Task: estimate the r2SCAN+rVV10 result for the (100) surface of Cs8VAs14O3F (P1) (remark: perhaps lowered by a distortion).
Answer: surface formation energy 0.23 J/m²

Q: What does DFT (r2SCAN) give for the (221) surface of Rh2FeIn (Fm-3m)?
A: The surface formation energy is 1.89 J/m².

Q: What does DFT (r2SCAN) give for the (10-14) surface of Ca3(BO3)2 (R-3c)?
A: The surface formation energy is 0.83 J/m².

Q: What does DFT (r2SCAN) give for the (0001) surface of Sc2O3 (R-3c)?
A: The surface formation energy is 1.72 J/m².

Task: estimate the DFT (r2SCAN) result for the (10-11) face of ZrMn2Pd3 (P-3m1).
Answer: surface formation energy 1.70 J/m²

Task: estimate the DFT (r2SCAN) result for the (01-12) face of corundum-type titanium(III) oxide (R-3c).
Answer: surface formation energy 1.26 J/m²

Task: estimate the DFT (r2SCAN) result for the (101) surface of PaMn2Ga2 (I4/mmm).
Answer: surface formation energy 1.98 J/m²

Q: What does DFT (r2SCAN) give for the (1 0 -2) face of Cs3Hg2SnBi (P21/m)?
A: The surface formation energy is 0.14 J/m².